Simulation summary

YZnSbO in P4/nmm, at a temperature of 300 K by DFT (r2SCAN) → frequency below which heat is carried in 100 nm grains (50%) 75 cm-1, frequency below which heat is carried in 100 nm grains (90%) 388 cm-1
NiAs-type nickel bismuthide by PBEsol + spin-orbit coupling → plasma energy 5.7 eV, root mean square Fermi speed 0.57 ×10⁶ m/s, states of both spins at Fermi level 0.71 per eV per atom, electron phonon coupling lambda 0.36, transport electron phonon coupling 0.36, phonon energy below which half of the transport coupling lies 12 meV
Y6MoO12 in R-3, Mo 3d5/2 XPS peak by hybrid DFT (HSE06) → binding energy from the valence band top 229.48 eV
Zr7P4 in C2/m by DFT-PBEsol → superconducting temperature at other mu star (0.10) 0.59 K, superconducting temperature at other mu star (0.16) 0.00 K